| Crystal | System | Theory | Remark | Quadrupole coupling C_Q of ¹⁷O [MHz] |
|---|---|---|---|---|
| low-density a-InGaZnO$_4$ model with ρ = 4.75 g·cm⁻³ | O atom (bonded to 1 In and 3 Zn; 3.37 Å from the defect) at an O vacancy holding one H (charge +1; as H on metal; the missing O was bonded to 3 In; nearest metals In at 1.9 Å, In at 2.1 Å, In at 2.1 Å, Zn at 3.2 Å and Zn at 3.4 Å) | LAK on r2SCAN geometries | such values missed their lab check; a learned potential made the glass | 3.01 |